First-principles data

At the ωB97X-D3(BJ) level, gaseous Co(OC6H5)Cp (remark: a ground state's spin is unsure) shows a dipole moment of 2.99 D.

At the ωB97X-D3(BJ) level, gaseous Ta(C2H5)2F3 shows a dipole moment of 2.24 D.

According to rev-vdW-DF2, gaseous ErC14H19O, the monomer of Er2(OtBu)2(C5H5)4 (from the crystal with space group P21/c, 2 formula units per primitive cell) has a dipole moment of 0.21 D and a lowest harmonic wavenumber of 4 cm-1.

At the ωB97X-D3(BJ) level, gaseous SiF3OCH(CH3)2 shows a dipole moment of 3.08 D.

According to ωB97M-V without VV10//ωB97X-D3(BJ), gaseous TaO(OH)(OtBu)2 (name: bis(tert-butoxo)(hydroxo)oxotantalum) has a dipole moment of 1.03 D.

According to ωB97X-D3(BJ), gaseous NbH(SiH3)2Cp2 has a dipole moment of 4.44 D.

According to rev-vdW-DF2, gaseous CaC15H39N3OSi2, the monomer of Ca2(C9H21N2O)2(hmds)2 (C9H21N2O has SMILES CCC([O-])(CN(C)C)CN(C)C) (from the crystal with space group Pbca, 4 formula units per primitive cell, hypothetical packing copied from the Sr analogue) has a dipole moment of 6.40 D.

According to ωB97X-D3(BJ), gaseous Sc(SiClF2)Cp2 has a dipole moment of 4.08 D.

According to ωB97X-D3(BJ), gaseous WO(CH3C(O)O)F3 has a dipole moment of 3.88 D.

According to ωB97X-D3(BJ), gaseous Ru(CH3O)Cl(CO)3 has a dipole moment of 3.33 D.

According to ωB97X-D3(BJ), gaseous Mo(CH2CHCH2)4 has a dipole moment of 0.01 D.

According to ωB97M-V without VV10//ωB97X-D3(BJ), gaseous CoCp(chd) (name: (1,3-cyclohexadiene)(cyclopentadienyl)cobalt) has a dipole moment of 0.46 D.

At the ωB97X-D3(BJ) level, gaseous Ta(CH3NCH2)(N(CH3)2)4 shows a dipole moment of 1.59 D.

According to ωB97X-D3(BJ), gaseous Si(CH3)(N(CH3)2)(OCH3)2 has a dipole moment of 0.20 D.

At the ωB97X-D3(BJ) level, gaseous Hf(CH3O)2(CH3)2 shows a dipole moment of 2.13 D.

According to ωB97M-V without VV10//ωB97X-D3(BJ), gaseous Se(tBu)2 (name: bis(tert-butyl)selenium) has a dipole moment of 1.42 D.